Task: estimate the r2SCAN+U result for Ac4 Co3 Mo1 O12 (P2_1/c).
Answer: net moment 0.00 μB/atom

Q: What does DFT (r2SCAN) give for Ag1 Al1 Ti1 (P2/m)?
A: The energy of formation is -0.24 eV/atom.

Task: estimate the hybrid DFT (HSE06) result for O1 Zn1 (P3m1).
Answer: energy of formation -1.51 eV/atom
Experimentally, O1 Zn1 (zincite, P63mc) has a formation enthalpy of -348.3 kJ/mol (298 K).

Q: What does DFT (r2SCAN) give for the (10-12) facet of Al3 Ir1 Lu2 (P6_3/mmc)?
A: The surface energy is 1.67 J/m2.

Task: estimate the r2SCAN+rVV10 result for a neutral V_O center in Mn1 Na2 O6 Te1 (P-31c).
Answer: change of the net moment by a vacancy 0.00 μB

Task: estimate the DFT (r2SCAN) result for a Cu_i center in Al2 Cr3 O12 (Pbcn).
Answer: binding energy of one added Cu atom -0.41 eV, volume that one added Cu atom takes up 8.5 Å³ and change of the cell's net moment with one Cu atom added 1 μB

Q: What does r2SCAN+U+rVV10 give for N2 Ni1 O6 (P-1)?
A: The bulk modulus is 29 GPa.

Task: estimate the rev-vdW-DF2 result for Ca1 Se2 Tl2 (R-3m).
Answer: volume 30.2 Å³/atom